{"formula": "Br⁻ production by DEA to gas-phase SiBrI with SiI as the neutral fragment", "xc": "PBE0-D3(BJ)//ωB97X-D3(BJ)", "remark": "not checked against measurements", "thermochemical threshold Eth(0 K) [eV]": 0.35}